Computed values

r2SCAN+rVV10 run on C14H16N10O8S2 (P-1) finished: first-neighbor distance r(H–N) = 1.05 Å, first-neighbor distance r(C–H) = 1.08 Å, first-neighbor distance r(O–N) = 1.23 Å, first-neighbor distance r(C–N) = 1.30 Å, first-neighbor distance r(C–O) = 1.35 Å, dNN(C–C) = 1.39 Å
r2SCAN meta-GGA run on NbFe4In (F-43m, cubic) finished: dNN(Fe–Fe) = 2.45 Å, first-neighbor distance r(Fe–In) = 2.88 Å, first-neighbor distance r(Nb–Fe) = 2.88 Å
r2SCAN meta-GGA run on Mg2Pd4Sn3 (C2/m, monoclinic) finished: first-neighbor distance r(Pd–Sn) = 2.70 Å, first-neighbor distance r(Mg–Pd) = 2.76 Å
r2SCAN+rVV10 run on LiCa2PuTe4 (P2/m, monoclinic) finished: first-neighbor distance r(Li–Te) = 3.06 Å, first-neighbor distance r(Pu–Te) = 3.10 Å, first-neighbor distance r(Ca–Te) = 3.13 Å
r2SCAN meta-GGA run on MoCr5Si2 (P-4m2, tetragonal) finished: dNN(Cr–Cr) = 2.26 Å, first-neighbor distance r(Mo–Cr) = 2.32 Å, first-neighbor distance r(Cr–Si) = 2.55 Å
r2SCAN+U run on MnVF6 (P-1, triclinic) finished: first-neighbor distance r(V–F) = 1.84 Å, first-neighbor distance r(Mn–F) = 2.07 Å
r2SCAN+rVV10 run on Rb2CuCl4 (P4/mmm) finished: first-neighbor distance r(Cu–Cl) = 2.27 Å, first-neighbor distance r(Rb–Cl) = 3.33 Å
r2SCAN+rVV10 run on KYHgCl6 (P-31c, trigonal) finished: first-neighbor distance r(Y–Cl) = 2.64 Å, first-neighbor distance r(Hg–Cl) = 2.68 Å, first-neighbor distance r(K–Cl) = 3.09 Å
r2SCAN meta-GGA run on Sc12Ni6Zn (Im-3, cubic) finished: dNN(Ni–Ni) = 2.33 Å, first-neighbor distance r(Sc–Ni) = 2.46 Å, first-neighbor distance r(Sc–Zn) = 3.13 Å
r2SCAN meta-GGA run on SrPdPtGa2 (P4/nmm, tetragonal) finished: first-neighbor distance r(Pt–Ga) = 2.52 Å, first-neighbor distance r(Pd–Ga) = 2.53 Å, first-neighbor distance r(Sr–Pd) = 3.33 Å
r2SCAN meta-GGA run on AgHgRhF6 (P-31c, trigonal) finished: first-neighbor distance r(Rh–F) = 1.98 Å, first-neighbor distance r(Hg–F) = 2.34 Å, first-neighbor distance r(Ag–F) = 2.43 Å
r2SCAN+rVV10 run on Cs2RbBAs2 (C2/c, monoclinic) finished: first-neighbor distance r(B–As) = 1.87 Å, first-neighbor distance r(Cs–B) = 3.38 Å, first-neighbor distance r(Rb–B) = 3.51 Å